Task: estimate the HSE06 hybrid DFT result for the P–Ge complex (P_Si–Ge_Si) in β-Si3N4 (spin-polarized, total moment 1 μB at charge state 0 and 0 μB at charge state -1, not the lowest-energy structure but a metastable one at charge state -1) (remark: one charge is never the lowest (negative U); such values missed their lab check).
Answer: emission linewidth at 0 K for hole capture by the -1 charge state 0.66 eV

Task: estimate the PBEsol ΔSCF on r2SCAN+rVV10 geometries result for a C atom (in C2H5N; bonded to 3 H and N) of the adsorbed product of the step NMe2* → MeN=CH2* + H* (earlier: NMe2 is adsorbed alone) on clean (111) surface of iridium (surface coverage 0.98 nm⁻²) (remark: not checked against measurements; the product may have lower forms).
Answer: core-level C 1s binding-energy shift (relative to C bonded to 3 H and N in gaseous HNMe2, after adding the adsorbate-free surface's work function) -0.85 eV

Q: What does LAK ΔSCF on r2SCAN geometries give for a W atom (bonded to 1 O at 2.16 Å and 8 W at 2.63 to 3.20 Å; 3.2 Å from the defect's centre; in the electrode's outer plane) at a W vacancy (in the electrode's outer plane) in a stack of amorphous SiO2 between W(110) electrodes with 1.8 more O per nm² (remark: atoms' shifts narrowly missed their lab check; one small model of the interface; the stack has a lower, rebuilt form)?
A: The W 4f BE shift vs. the same atom without the defect is -0.18 eV.

Q: What does r2SCAN meta-GGA give for a Ga atom (bonded to 4 O at 1.82 to 1.88 Å) in Ga2O3 with an amorphous structure (non-defective cell, melt-quench realization 8) (remark: such values missed their lab check; a learned potential made the glass)?
A: The ⁷¹Ga QCC (C_Q) is 11.7 MHz and the electric field gradient asymmetry parameter is 0.85.

Q: What does LAK on r2SCAN geometries give for an O atom (bonded to 1 In and 3 Zn; 3.77 Å from the defect) at interstitial H (charge -1; as a hydroxyl; nearest metals In at 2.4 Å, In at 2.5 Å, Zn at 2.6 Å, Zn at 2.8 Å and In at 3.0 Å) in In-Zn-O in the amorphous phase (In:Zn at. ratio 1:3) (remark: such values missed their lab check; a learned potential made the glass; it may ionize in a larger cell; metals trap two of the electrons, and in HSE06 such forms are almost never as stable as charge +1)?
A: The ¹⁷O QCC (C_Q) is -3.60 MHz.

Task: estimate the HSE06 hybrid DFT result for an O vacancy with added H near the interface of amorphous HfO2 on amorphous Al2O3 (1.9 Å into the amorphous Al2O3 from interface 1) (remark: one site in one model; a lower structure may be missing; the passivant doesn't stay bonded at the defect; binding against interstitial H probably comes from the glass's unlike sites, not an attraction; not checked against measurements).
Answer: binding energy (positive if bound) relative to interstitial H 4.6 Å into the amorphous Al2O3, Fermi level at mid-gap of amorphous HfO2 0.35 eV

Q: What does r2SCAN on HSE06 geometries give for the Sc–Al complex (Sc_Hf–Al_Hf) in polar orthorhombic HfO2 (space group Pca21, #29) (charge -1, spin 1/2, about C1 symmetry, nucleus: O with 1 Sc at 2.04 Å and 2 Hf at 2.09 to 2.15 Å, 2.81 Å from the atom with the most spin) (remark: this charge is never the stable one; the electron may be partly the host's own)?
A: The ¹⁷O nuclear quadrupole coupling e²Qq/h is 1.47 MHz and the net unpaired spin inside the atomic Voronoi polyhedron is 0.043 electrons.

Task: estimate the r2SCAN+rVV10 result for the polar Pca2₁ phase of Hf0.5Zr0.5O2 with 6.25 cat.% Mg and compensating vacancies on 3.12% of O sites ((111) film, -2% biaxial strain, Hf15Zr15Mg2O62 SQS cell, single domain, axis 1 = long axis, axis 3 ∥ P (fluorite reference)) (remark: not checked against measurements).
Answer: second-order elastic constant C11 390 GPa, second-order elastic constant C22 405 GPa, second-order elastic constant C33 407 GPa, second-order elastic constant C23 143 GPa, second-order elastic constant C13 129 GPa and second-order elastic constant C12 165 GPa

Task: estimate the DD-PBE0 on HSE06 geometries result for Sn on Hf's site in HfSiO4 (space group I41/amd) (charge +1, spin 1/2, about C1 symmetry, nucleus: O with 1 Si at 1.66 Å and 2 Hf at 2.20 to 2.27 Å, 2.35 Å from the atom with the most spin).
Answer: isotropic ¹⁷O HFCC -48.2 MHz, ¹⁷O dipolar hyperfine coupling T (A∥ = a_iso + 2T) -52.5 MHz, ¹⁷O nuclear quadrupole coupling e²Qq/h 4.06 MHz and net unpaired spin inside the atomic Voronoi polyhedron 0.314 electrons

Task: estimate the r2SCAN meta-GGA result for an O atom (bonded to 2 In and 2 Zn; 3.82 Å from the defect) at interstitial H (charge +1; as a hydroxyl; nearest metals Zn at 2.4 Å, Zn at 2.5 Å, Zn at 2.5 Å, In at 2.8 Å and Zn at 2.9 Å) in amorphous In-Zn oxide (In:Zn = 2:1) (remark: such values missed their lab check; a learned potential made the glass).
Answer: ¹⁷O QCC (C_Q) 1.23 MHz and electric field gradient asymmetry parameter 0.89

Task: estimate the TASK result for near-interfacial V_O defect with one S atom added, a-La2O3 on a-SiO2 (in the amorphous La2O3, 1.8 Å away from interface 1) (remark: one site in one model; the defect moves or rebonds away from this site; includes a wider rearrangement of the stack; an unsure charge correction; its depth differs with its charge; the same calculation in HSE06 missed its lab check).
Answer: ε(+2/0) − E_VBM, a-La2O3 1.43 eV

Task: estimate the PBEsol ΔSCF on r2SCAN+rVV10 geometries result for an N atom (in C8H25HfN4; bonded to H, 2 C and Hf; donating an H bond to O) of reacted Hf(NMe2)4 (turned into C8H25HfN4 (with H from the slab, on In and O)) on hydroxyl-terminated bixbyite In2O3(111) with 3.4 bridging OH groups per square nanometer (surface coverage 0.56 nm⁻²) (remark: its lab check passed, but had no case like this; other products may be lower).
Answer: N 1s binding energy (referenced to the vacuum level of the adsorbate-free surface, calibrated to one measured line) 403.61 eV